DFT (r2SCAN) run on amorphous InGaZnO4 of low density (4.75 g/cm³), In atom (with a share of the trapped electrons; neighbours O at 2.11, 2.15, 2.20 and 2.24 Å; nearest metal Ga at 2.88 Å; 1.74 Å from the defect) at an O vacancy (charge 0; the missing O was bonded to 2 In and 1 Ga; nearest metals Ga at 1.4 Å, In at 1.7 Å, In at 2.3 Å, Ga at 3.3 Å and Zn at 3.8 Å) (remark: a learned potential made the glass) finished: Δns in the atomic sphere relative to the same atom without the defect = 0.07